Calculated properties

B20 ruthenium monosilicide, -1.5% [001] uniaxial strain by HSE06 -> ρ 8.390 g cm⁻³, average nearest-neighbor distance 2.360 angstrom, minimum distance from Ru to its nearest neighbors 2.360 angstrom, first-shell Ru bond distance (max.) 2.871 angstrom, average transverse strain 0.518 % [lab value: unstrained RuSi (cubic, T^4, P213): density = 8.3 g/cm³]
SrCdSn2O6 (R3) by r²SCAN -> ρ 6.413 g cm⁻³, average nearest-neighbor distance 2.114 angstrom, a-axis length 5.544 angstrom, c 15.56 angstrom, Cd–neighbour distance averaged over the 6 closest atoms 2.366 angstrom, Sr–neighbour distance averaged over the 6 closest atoms 2.513 angstrom
PtPdAgZn (Pmmm) by r²SCAN -> ρ 13.02 g cm⁻³, average nearest-neighbor distance 2.726 angstrom, a-axis length 3.741 angstrom, lattice constant b 3.967 angstrom, c 4.081 angstrom, average of the 12 shortest interatomic distances from the Zn site 2.780 angstrom
chromium tetrafluoride (P2$_1$/c) by r²SCAN+rVV10 -> ρ 3.700 g cm⁻³, average nearest-neighbor distance 1.787 angstrom, a-axis length 5.164 angstrom, lattice constant b 4.770 angstrom, c 5.226 angstrom, interaxial angle β in the conventional cell 116.8 deg [lab value: CrF4 (amorphous): density = 2.89 g/cm³]
TiCuAl$_4$ (Amm2) by r²SCAN -> ρ 4.095 g cm⁻³, average nearest-neighbor distance 2.698 angstrom, a-axis length 3.850 angstrom, lattice constant b 3.912 angstrom, c 11.81 angstrom, average of the 12 shortest interatomic distances from the Cu site 2.739 angstrom
Hf3C (Immm) by r²SCAN -> ρ 12.44 g cm⁻³, average nearest-neighbor distance 2.256 angstrom, a-axis length 3.311 angstrom, lattice constant b 4.502 angstrom, c 9.810 angstrom, average of the 2 shortest interatomic distances from the Hf site 2.258 angstrom
CuAuIn$_4$ (P4/mmm) by r²SCAN -> ρ 8.939 g cm⁻³, average nearest-neighbor distance 2.754 angstrom, Au–neighbour distance averaged over the 8 closest atoms 2.846 angstrom, Cu–neighbour distance averaged over the 8 closest atoms 2.736 angstrom
ZnSc$_2$O (R3m) by r²SCAN -> ρ 4.617 g cm⁻³, average nearest-neighbor distance 2.389 angstrom, a-axis length 3.180 angstrom, c 21.11 angstrom, average of the 12 shortest interatomic distances from the Zn site 3.044 angstrom
B$_3$GaAs$_4$ (P3m1) by r²SCAN -> ρ 5.299 g cm⁻³, average nearest-neighbor distance 2.121 angstrom, a-axis length 3.509 angstrom, c 11.81 angstrom, average distance from the As site to its first coordination shell 2.124 angstrom
NaAlPoTe (Ima2) by r²SCAN -> ρ 5.233 g cm⁻³, average nearest-neighbor distance 2.880 angstrom, a-axis length 6.950 angstrom, lattice constant b 8.360 angstrom, c 8.445 angstrom, Po–neighbour distance averaged over the 2 closest atoms 2.737 angstrom
scandium tantalate (I-4m2) by HSE06 -> ρ 6.112 g cm⁻³, average nearest-neighbor distance 1.986 angstrom, a-axis length 3.916 angstrom, c 10.28 angstrom, average of the 4 shortest interatomic distances from the Sc site 2.049 angstrom
Sn3Ge4C3 (Cm) by r²SCAN -> ρ 6.345 g cm⁻³, average nearest-neighbor distance 2.160 angstrom, c 5.161 angstrom, interaxial angle β in the conventional cell 102.7 deg
V$_3$Ge$_2$Sn (P3m1) by r²SCAN (remark: doubtful) -> ρ 5.820 g cm⁻³, average nearest-neighbor distance 2.569 angstrom, a-axis length 4.020 angstrom, c 16.99 angstrom, average of the 4 shortest interatomic distances from the V site 2.570 angstrom
SnZrS$_2$Te$_2$ (Cm) by r²SCAN+D3(BJ) -> ρ 5.195 g cm⁻³, average nearest-neighbor distance 2.660 angstrom, a-axis length 14.28 angstrom, lattice constant b 3.794 angstrom, c 6.849 angstrom, interaxial angle β in the conventional cell 114.2 deg
scandium niobate (I4$_1$/a) by HSE06 -> ρ 5.126 g cm⁻³, average nearest-neighbor distance 1.920 angstrom, a-axis length 4.991 angstrom, c 10.50 angstrom, average of the 8 shortest interatomic distances from the Sc site 2.229 angstrom
ZnCd$_2$Te$_3$ (Cmc2$_1$) by r²SCAN -> ρ 5.666 g cm⁻³, average nearest-neighbor distance 2.712 angstrom, a-axis length 13.57 angstrom, lattice constant b 7.838 angstrom, c 7.416 angstrom, Zn–neighbour distance averaged over the 4 closest atoms 2.654 angstrom
MgZnAl (Cmcm) by r²SCAN -> ρ 3.624 g cm⁻³, average nearest-neighbor distance 2.684 angstrom, a-axis length 4.102 angstrom, lattice constant b 9.675 angstrom, c 5.388 angstrom, average of the 11 shortest interatomic distances from the Zn site 2.849 angstrom
YScCu2O2Te2 (P4mm) by r²SCAN -> ρ 6.415 g cm⁻³, average nearest-neighbor distance 2.402 angstrom, a-axis length 3.888 angstrom, c 9.385 angstrom, average of the 4 shortest interatomic distances from the Te site 2.648 angstrom
VFe5 (Cmmm) by PBEsol -> ρ 8.759 g cm⁻³, average nearest-neighbor distance 2.384 angstrom, a-axis length 3.444 angstrom, lattice constant b 10.52 angstrom, c 3.454 angstrom, average of the 12 shortest interatomic distances from the Fe site 2.447 angstrom
Au$_5$In (C2/m) by PBEsol -> ρ 17.28 g cm⁻³, average nearest-neighbor distance 2.886 angstrom, a-axis length 5.077 angstrom, lattice constant b 8.700 angstrom, c 5.128 angstrom, interaxial angle β in the conventional cell 111.1 deg
Fr$_4$ZnAs$_2$ (R-3m) by HSE06 -> ρ 5.391 g cm⁻³, average nearest-neighbor distance 3.146 angstrom, a-axis length 6.411 angstrom, c 28.75 angstrom, average distance from the As site to its first coordination shell 2.317 angstrom
NbRhNi$_2$ (P4/mmm) by r²SCAN -> ρ 10.07 g cm⁻³, average nearest-neighbor distance 2.613 angstrom, a-axis length 3.696 angstrom, c 3.780 angstrom, average of the 12 shortest interatomic distances from the Ni site 2.633 angstrom
ordered Sc$_{1.5}$Ga$_{0.5}$YN$_3$ (P3m1) by r²SCAN -> ρ 4.477 g cm⁻³, average nearest-neighbor distance 2.135 angstrom, a-axis length 3.824 angstrom, c 13.66 angstrom, average of the 4 shortest interatomic distances from the Y site 2.249 angstrom
ScCu$_2$GaO$_4$ (P-3m1) by r²SCAN -> ρ 5.375 g cm⁻³, average nearest-neighbor distance 1.888 angstrom, a-axis length 3.092 angstrom, c 11.41 angstrom, average of the 6 shortest interatomic distances from the Ga site 2.029 angstrom